individual Pd atom on an uncovered AlN(10-10) substrate by r²SCAN+rVV10 -> d<sub>min</sub>(adatom–Al) at the saddle point of the lowest-energy hopping path 2.40 Å, z<sub>TS</sub> − z<sub>top</sub>(clean) for the lowest-barrier hop 1.41 Å, Bader charge at the saddle point for the most favorable hop -0.27 e, magnitude of the adatom's Hirshfeld magnetic moment (spin only) at the easiest hop's transition state 0.00 μB
single tungsten adatom at a close-packed step of Al(100) by r²SCAN+rVV10 (remark: the adatom is metastable, as it's lower once it enters or rearranges the surface) -> first-neighbor distance to Al at the foot of the step 2.47 Å, magnitude of the Hirshfeld spin moment at the step's foot 0.21 μB